Computed values

crystal  symmetry  method  net magnetization [μB per atom]
Ge$_{23}$Si$_{4}$  Fd$\bar{3}$m, No. 227  r2SCAN+rVV10  0.00
Cs$_{2}$GeO$_{3}$  Cmcm, No. 63  r2SCAN  0.00
ordered InTe$_{0.5}$S$_{0.5}$  R$\bar{3}$m, No. 166  r2SCAN  0.00
PbPd$_{3}$  I4/mmm, No. 139  r2SCAN  0.00
BaSbO$_{3}$  Pm$\bar{3}$m, No. 221  r2SCAN  0.00
NaAu4Zn2  I4/mmm  r2SCAN  0.00
Nb$_{2}$AsS$_{2}$  R3m, No. 160  r2SCAN  0.00
BiAgRb$_{2}$  Cmcm, No. 63  r2SCAN  0.00
CaCl$_{2}$  Cmmm, No. 65  HSE06  0.00
RbAsSe$_{2}$  P$\bar{1}$, No. 2  r2SCAN+rVV10  0.00
IrCa$_{2}$  I4/mcm, No. 140  r2SCAN+rVV10  0.00
AlSr$_{2}$SbO$_{6}$  I4/mmm, No. 139  r2SCAN  0.00
tetragonal CuZr$_{2}$  -  rev-vdW-DF2  0.00
MnF4  P4332  r2SCAN+U  0.60
BaCs$_{2}$F$_{4}$  Pbam, No. 55  r2SCAN  0.00
BaRb$_{2}$S$_{2}$  P$\bar{3}$m1, No. 164  r2SCAN  0.00
ZrRb$_{2}$O$_{3}$  Cmcm, No. 63  r2SCAN  0.00
SnSc$_{2}$B$_{2}$  R$\bar{3}$m, No. 166  r2SCAN  0.00
NaTi2CO2  P-3m1  r2SCAN  0.00
SnAg$_{2}$Na$_{2}$  R$\bar{3}$m, No. 166  PBEsol  0.00
PaO(IO4)  Pna21  PBEsol  0.00
Sn$_{2}$Cs$_{3}$Br$_{9}$  P3m1, No. 156  r2SCAN  0.00
BiRaO$_{2}$Br  I4$_{1}$/amd, No. 141  r2SCAN+rVV10  0.00
Pd3Si  I4/mcm  r2SCAN  0.00